Simulation summary

With r2SCAN meta-GGA, we obtain for dipalladium oxide (#224) a calculated density of 8.48 g/cm3, an energy above the convex hull of competing phases of 141 meV/atom and a D(E_F) of 0.41 per eV per atom.
With HSE06, on the structure from r2SCAN, of the electrons alone, at long wavelengths, we obtain for Li3La7(BO3)8 (#1) a birefringence Δn calculated with HSE06 of 0.076 and a HSE06 refractive index of 1.807.
Calculations on elpasolite cesium sodium scandium chloride with r2SCAN+rVV10 yield a calculated density of 3.22 g/cm3, an energy above the convex hull of competing phases of -29 meV/atom and an E_coh of 3.96 eV per atom.
With HSE06 hybrid DFT, we obtain for BiAlCl6 (#163) a calculated lowest direct bandgap of 4.71 eV.
Calculations on LuPdCd (P-62m) with isotropic Eliashberg theory in PBEsol yield a superconducting critical temperature T_c from the isotropic Eliashberg equations of 0.8 K.
With r2SCAN meta-GGA, we obtain for Hf3HF11 (#72) a mean atomic volume of 12 Å³/atom.
With r2SCAN meta-GGA, we obtain for KAgBi3 (I4mm) a formation energy of -0.1 eV per atom.
With r2SCAN meta-GGA, we obtain for NaAgBi2S4 (#166) a magnetic moment per atom of 0.0 μB/atom.
Calculations on SrPt5 (P6/mmm) with PBEsol with the coupling to phonons yield a Sommerfeld constant γ of 9.62 mJ/(mol K²).
With r2SCAN meta-GGA, we obtain for d-type potassium copper trifluoride a calculated density of 4.00 g/cm3, an energy above the convex hull of competing phases of -32 meV/atom and an E_coh of 3.87 eV per atom.
With PBEsol with the coupling to phonons, we obtain for Ba2AuTl (#225) a Sommerfeld constant γ of 10.88 mJ/(mol K²).
With r2SCAN, from the optical spectrum, we obtain for Rh4SiP (#123) a conduction-electron plasma energy of 7.24 eV.
With r2SCAN meta-GGA, we obtain for SbTe (#164) a −Re(ε)/Im(ε) at a wavelength of 633 nm of 0.46, a 633 nm reflectivity of 75 % and a luminous transmittance in daylight (10 nm film) of 9 %.
With r2SCAN+rVV10, we obtain for MgSn2F6 (#225) a formation energy of -2.7 eV per atom.
With DFT (PBEsol), we obtain for Zr4C3Se (#166) a resistivity ρ at 300 K of 25 μΩ cm.
Calculations on LiZrIn2 (#123) with r2SCAN meta-GGA yield a magnetic moment per atom of 0.0 μB/atom.
Calculations on GeBiAt (R-3m) with rev-vdW-DF2 yield a formation energy of 0.0 eV per atom.
With r2SCAN meta-GGA, we obtain for YCu3Ga2 (#65) a formation energy of -0.4 eV per atom.
With r2SCAN meta-GGA, we obtain for ZnSnS2 (#61) a magnetic moment per atom of 0.0 μB/atom.
Calculations on InNbCl6 (P312) with r2SCAN+rVV10 yield a calculated density of 3.13 g/cm3, an energy above the convex hull of competing phases of 103 meV/atom and an E_coh of 3.61 eV per atom.
With r2SCAN meta-GGA, we obtain for RbAl2TaO6 (#148) a calculated E_gap of 4.6 eV.
With DFT (PBEsol), we obtain for SmCo2B2 (I4/mmm) a full-QHA α_V/3 at 300 K (PBEsol) of 7.3 ppm/K and a fraction of the positive expansion contribution compensated by NTE modes (mode Grüneisen parameter γ_i < 0) at 300 K, calculated with PBEsol of 0.0 %.
Calculations on Ca7Mg5Te4O24 (R3) with r2SCAN meta-GGA yield a largest e_33 over all crystal orientations of 2.63 C/m2, a maximum longitudinal piezoelectric strain coefficient of 14.3 pC/N, a maximum longitudinal piezoelectric voltage coefficient of 27.6 mV m/N, a maximum shear piezoelectric coefficient of 13.4 pC/N, a hydrostatic piezoelectric strain constant of 9.0 pC/N and a max. k_t² of 6.4 %.
With r2SCAN meta-GGA, we obtain for LiZrON (#123) a magnetic moment per atom of 0.0 μB/atom.